First-principles data

compound & case & theory & remark & result \\
\hline
substrate-free ZrO2 film 3 cation layers thick, cut parallel to the (-111) plane of the monoclinic P21/c crystal & exchange of one O for 2 F on both faces, 4 per face per 44 Å² cell & one-shot HSE06 on r2SCAN+rVV10 orbitals and geometries & this method missed its lab check; the k-mesh can miss a band edge & ionisation energy (from the bulk band edge, mean of both faces) 10.41 eV \\
substrate-free Hf0.5Zr0.5O2 film 2 cation layers thick, cut parallel to the (-111) plane of the monoclinic P21/c crystal & Hf and Zr occupying alternate planes, relaxed in-plane cell vectors, as-cleaved areas used, adsorbate-free & one-shot HSE06 on r2SCAN+rVV10 orbitals and geometries & not checked against measurements; the k-mesh can miss a band edge & ionisation energy (face with the higher vacuum level) 8.03 eV; ionisation energy (face with the lower vacuum level) 7.91 eV; electron affinity (face with the higher vacuum level) 2.20 eV; electron affinity (face with the lower vacuum level) 2.07 eV; computed band gap (counting any surface states) 5.84 eV \\
freestanding HfO2 membrane with (100) faces and 6 cation layers, derived from the polar oIII polymorph (Pca2_1) & polar axis along c, 1 HCl adsorbed on each surface per 25 Å² cell & one-shot HSE06 on r2SCAN+rVV10 orbitals and geometries & this method missed its lab check; sensitive to the arrangement of H; the k-mesh can miss a band edge & ionisation energy (from the bulk band edge, mean of both faces) 9.25 eV \\